{"formula": "orthorhombic sodium metasilicate", "sg": "Cmc2_1, no. 36", "case": "sodium self-interstitial", "xc": "r2SCAN", "binding energy of a single interstitial Na atom [eV]": -2.49, "voltage for inserting one sodium atom [V]": -2.49, "partial atomic volume of a single added Na atom [Å³]": 16.5, "change in total magnetization of the cell upon insertion of one Na atom [Bohr magnetons]": 0.00, "potential at which sodium uptake begins [V]": -2.49}
{"formula": "Ti2Nb3O7(PO4)3", "sg": "P2/c", "case": "interstitial Na", "xc": "r2SCAN", "remark": "may include the filling of a band", "binding energy of a single interstitial Na atom [eV]": 0.60, "voltage for inserting one sodium atom [V]": 0.60}